First-principles data

Calculations on the BCl3 adsorption complex on clean Nb(110) (coverage 0.81 per nm², intact) with rev-vdW-DF2 (remark: at best metastable, as a reacted form is lower in r2SCAN+rVV10) yield a shortest Cl-Nb bond length between adsorbate and surface of 2.57 angstrom.